| crystal | symmetry | functional | ΔEf [eV per atom] |
|---|---|---|---|
| Ba2SnGe2 | Cmmm | DFT (r2SCAN) | -0.65 |